DFT results

Within r²SCAN, D023-ZrGa3 is found to have a unit-cell edge length a of 3.954 Å and a c-axis lattice parameter of 17.454 Å. In the lab, it shows a = 3.96, c = 17.439 Å (D023).
gaseous pyrimidine was studied in ωB97M-V//ωB97X-D3(BJ), where its positive-ion energy change on relaxing from the neutral's geometry (ion undergoes rearrangement) equals -0.60 eV.
MoOCl4 adsorbed on Mo(110) precovered with 10.7 Si per nm² (1.12 nm² cell) was studied in rev-vdW-DF2 (remark: the surface itself rearranges; an adsorbed state may be short-lived; it may split as it lands; a ligand has nearly left the adsorbed molecule), where its shortest Mo–Si bond length between adsorbate and surface equals 2.72 Å, its shortest Cl–Si bond length between adsorbate and surface equals 2.13 Å, its shortest O–Si bond length between adsorbate and surface equals 1.64 Å, its longest molybdenum-chlorine bond length in the adsorbate equals 2.85 Å and its Mo–O bond length in the adsorbate equals 1.91 Å.
the gas-phase dissociative ionization e⁻ + Ir(C5Me5)(cod) → Ir(cod) + C5Me5⁺ + 2 e⁻ (cod: 1,5-cyclooctadiene) was studied in B2GP-PLYP-D3(BJ)//ωB97X-D3(BJ) (remark: not checked against measurements), where its thermodynamic threshold (T = 0 K) equals 12.17 eV.